Computed values

RPBE gives Zr segregant at the Σ11 (332)[1-10] STGB in fcc Cu (A = 1.20 nm² per solute) (remark: the same calculation in r2SCAN missed its lab check) a lowest segregation energy, referenced to a substitutional site in bulk Cu (negative values favour segregation) of -0.67 eV.